Calculated properties

## sulfur(IV) oxide [#141]
vdW-DF2 results
E − E(Aea2): 1009 meV per atom

## K2Sn2O5 [#12]
B3LYP results
lowest photon energy hν with α ≥ 10 μm⁻¹: 4.463 eV
reflectivity at 589 nm: 7.426 %
refractive index n (λ = 589 nm): 1.749
imaginary part of the refractive index at 589 nm: 0.000
refractive index n (λ = 193 nm): 1.847
imaginary part of the refractive index at 193 nm: 0.452